Calculated properties

At the r2SCAN+rVV10 level, Ca(SCN)2 in Immm shows a net spin moment of 0.0 μ_B/atom.
At the r2SCAN+rVV10 level, rhombohedral TlSb2O3I in R3 shows a net spin moment of 0.0 μ_B/atom.
According to optB86b-vdW, tetragonal Li2MgZnSb2 (lithium magnesium zinc antimonide) in I-42d has a net spin moment of 0.0 μ_B/atom.
At the r²SCAN level, monoclinic SrGaAlO4 (strontium gallium aluminum oxide) in P21 shows a net spin moment of 0.0 μ_B/atom.